First-principles data

monoclinic FeCr2Te4 (space group C2/m, #12) / PBEsol / density of states within about 0.4 eV of the Fermi level 0.672 states/eV per atom / spin polarisation near the Fermi level 22.32 % / largest spin moment on one atom 2.901 μB
Ni2CuAgInSn (space group Amm2) / r2SCAN / density of states within about 0.4 eV of the Fermi level 0.460 states/eV per atom / energy of mixing from Ni2CuAgIn2 and Ni2CuAgSn2 in the Amm2 structure -21.30 meV/atom
Ba5Sr5Mg2 (space group C2/m), Sc substituting for Sr (13-fold site), 1 in 15 / vdW-DF3-opt1 / density of states within about 0.4 eV of the Fermi level 1.490 states/eV per atom
tetragonal Ag2CuTiS4 (space group I-42m, #121), V_Ti× defect, 40-atom cell / r²SCAN+D3(BJ)-ATM (remark: doubtful: the average over energy may be far from the value at the Fermi level itself, and can even change the other way) / density of states within about 0.4 eV of the Fermi level 0.570 states/eV per atom